ordered Zr0.25Ti0.75Te2 (R-3m, #166) by r2SCAN+rVV10 → shortest Ti–Te bond length 2.78 Å, shortest Zr–Te bond length 2.87 Å
ordered Ca3SbAs0.5P0.5 (P21/c, #14), Sb_P, at the defect's most favorable μ limit by r2SCAN+rVV10 with HSE06 band edges → E_f(q = +2, E_F = E_VBM) 0.71 eV, E_f(q = +1, E_F = E_VBM) 0.62 eV, E_f(q = 0, E_F = E_VBM) 0.82 eV
ordered Ga0.75Al0.25N (P-43m, #215), H_i, at the defect's most favorable μ limit by r2SCAN with HSE06 band edges → formation energy with the Fermi level at midgap 1.87 eV
Pt2RbS3 (R-3m, #166), V_S by r2SCAN with HSE06 band edges → emission bandwidth at 300 K for electron capture by a center of charge +1 0.32 eV